Crystal, Space group, Theory, Remark, Result
tetragonal Cs2RbTaTe4, I-42m, r2SCAN+rVV10, -, Rb quadrupolar coupling magnitude 18.6 MHz; highest nuclear quadrupole resonance frequency of rubidium 9.31 MHz; Vzz(Ta) 0.32 ×10²¹ V/m²; EFG asymmetry parameter η at the Ta site 0.00; Ta quadrupolar coupling magnitude 24.8 MHz; highest nuclear quadrupole resonance frequency of tantalum 5.31 MHz
monoclinic Y4Co4Ga, C2/m, r2SCAN, "metallic, and in good metals electrons carry most of the heat", Pugh ratio (K/G) 2.83; longitudinal sound velocity 4.33 km/s; shear-wave speed cs 2.12 km/s; Debye velocity 2.38 km/s; T_Debye 263 K; κ_min 0.66 W m⁻¹ K⁻¹